DFT results

DD-PBE0 on HSE06 geometries predicts that a vacancy–P defect pair (V$_{\mathrm{N}}$–P$_{\mathrm{N}}$) in wurtzite gallium mononitride (charge 0, spin 1/2, about Cs symmetry, nucleus: Ga with 3 N at 1.94 to 1.99 Å, with the most spin, mean of 2 alike) (remark: the isotropic part lacks core polarization) has an isotropic ⁶⁹Ga hyperfine coupling a of 741 MHz and an axial ⁶⁹Ga hyperfine coupling b (A∥ = a + 2b) of 35.6 MHz.